[HSE06 + Boltzmann transport with a constant mean free path] D022 niobium trialuminide in I4/mmm, No. 139, relaxed using the r2SCAN functional (remark: not checked against measurements): transverse orbital magnetoresistance Δρ/ρ (averaged over three axes, with field times mean free path at 100 T nm) = 1.7 %, transverse orbital magnetoresistance Δρ/ρ (averaged over three axes, with field times mean free path at 1000 T nm) = 73 %, longitudinal orbital magnetoresistance Δρ/ρ (averaged over three axes, with field times mean free path at 100 T nm) = 0.23 %, longitudinal orbital magnetoresistance Δρ/ρ (averaged over three axes, with field times mean free path at 1000 T nm) = 4.5 %
[r²SCAN+SOC + Boltzmann transport with a constant mean free path] Li2PdSb in F-43m, r2SCAN structure (remark: not checked against measurements): transverse orbital magnetoresistance Δρ/ρ (averaged over three axes, with field times mean free path at 100 T nm) = 0.41 %, transverse orbital magnetoresistance Δρ/ρ (averaged over three axes, with field times mean free path at 1000 T nm) = 18 %, longitudinal orbital magnetoresistance Δρ/ρ (averaged over three axes, with field times mean free path at 100 T nm) = 0.38 %, longitudinal orbital magnetoresistance Δρ/ρ (averaged over three axes, with field times mean free path at 1000 T nm) = 15 %
[PBEsol + Boltzmann transport with a constant mean free path] hexagonal PtPb, relaxed using the r2SCAN functional (remark: not checked against measurements): transverse orbital magnetoresistance Δρ/ρ (averaged over three axes, with field times mean free path at 100 T nm) = 0.86 %, transverse orbital magnetoresistance Δρ/ρ (averaged over three axes, with field times mean free path at 1000 T nm) = 28 %, longitudinal orbital magnetoresistance Δρ/ρ (averaged over three axes, with field times mean free path at 100 T nm) = 0.50 %, longitudinal orbital magnetoresistance Δρ/ρ (averaged over three axes, with field times mean free path at 1000 T nm) = 15 %
[HSE06 + Boltzmann transport with a constant mean free path] Sr-Mg-Pd compound SrMg2Pd in Cmcm, No. 63, r2SCAN-optimized geometry with lattice parameters a < c < b (remark: not checked against measurements): transverse orbital magnetoresistance Δρ/ρ (averaged over three axes, with field times mean free path at 100 T nm) = 3.6 %, transverse orbital magnetoresistance Δρ/ρ (averaged over three axes, with field times mean free path at 1000 T nm) = 71 %, longitudinal orbital magnetoresistance Δρ/ρ (averaged over three axes, with field times mean free path at 100 T nm) = 1.3 %, longitudinal orbital magnetoresistance Δρ/ρ (averaged over three axes, with field times mean free path at 1000 T nm) = 21 %